Crystal, Space group, System, Functional, Remark, Result
orthorhombic BeHg2Te3, "Cmc21, orthorhombic", -, r2SCAN meta-GGA, -, volume 30.4 Å³/atom
Zr3GeO8, I-42m, "C substituting for O (4-fold site), 1 in 16", DFT (PBEsol), -, net spin moment of the cell 2 μB; largest spin moment on one atom 0.908 μB
tetragonal La8Zn, "I4/mmm, tetragonal", -, DFT (PBEsol), without LO-TO splitting, top optical phonon 95 cm-1
Sr5As3, P63/mcm, "Si substituting for As, 1 in 12", r2SCAN+D3(BJ)-ATM, -, density of states within about 0.4 eV of the Fermi level 0.242 states/eV per atom